{"compound": "cubic In1 Ru2 Ta1", "space_group": "Fm-3m", "method": "DFT (r2SCAN)", "calculated density [g/cm^3]": 13.04, "mean distance to the closest neighbouring atom [Å]": 2.741, "unit-cell parameter a [Å]": 6.329, "⟨dNN⟩ (In site, 8-fold coordination) [Å]": 2.741}